{"compound": "pyridine adsorbed on chlorinated α-Al2O3(0001), with 5.1 terminal Cl and 5.1 bridging OH per nm²", "system": "coverage 0.73 per nm², reacted: C5H6N (with H from the surface, unbound)", "method": "ωB97M-V//r2SCAN+rVV10", "remark": "not checked against measurements; other products may be lower", "reactive adsorption energy from the gas (negative if exothermic) [eV]": -1.82}
{"compound": "SiH2Cl2 on the clean W-terminated WC(0001) surface", "system": "coverage 1.14 per nm², reacted: split into SiH2 (on W) and 2 × Cl (on W), 2 Si-Cl bonds opened", "method": "vdW-DF2", "remark": "the same calculation in r2SCAN+rVV10 missed its lab check; other products may be lower", "reactive adsorption energy from the gas (negative if exothermic) [eV]": -2.99}